When Rb3BaNb4(PO4)8 (C2/m) is calculated with GGA-PBEsol, the formation energy is -2.52 eV/atom. We ran HSE on Bi3AsTe6 (R3m) and found that its calculated band gap is 0.68 eV. We ran r²SCAN on ordered ZnSn0.5Si0.5N2 (Pmn21) and found that its net magnetic moment is 0.00 μB/atom. We ran r²SCAN on the (107) facet of La3Cu4Sb4 (Immm) and found that its work function is 3.85 eV. We ran r2SCAN+rVV10 on AgSn15Te16 (Im-3m) and found that its volume is 31.1 Å³/atom. When La2Pd6Zn (P-3m1) is calculated with r²SCAN, the elongation of the equilibrium shape is 1, the flatness of the equilibrium shape is 1.23, the share of the equilibrium shape on its main form of face is 22 %, the mean surface energy of the equilibrium shape is 1.269 J/m², the formation energy of a 5 nm particle is -0.613 eV per atom and the sphericity of the equilibrium shape is 0.96. When the (310) facet of mercury(II) metavanadate (HgV2O6) (Pbcn) is calculated with r2SCAN+rVV10, the surface energy is 0.70 J/m2. We ran r²SCAN on YPd4 (Imma) and found that its formation energy is -0.67 eV/atom. When ordered Mg0.5Hg0.5O (R-3m) is calculated with r²SCAN, the electronic permittivity by r2SCAN is 4.84. We ran r2SCAN+rVV10 on Hg8Cd23OsTe32 (P222) and found that its bulk modulus is 43 GPa. When Sn3Te4 (R-3m) is calculated with r2SCANh, the net magnetic moment is 0.00 μB/atom. When V2SiO5 (Fddd) is calculated with r²SCAN, the net magnetic moment is 0.00 μB/atom.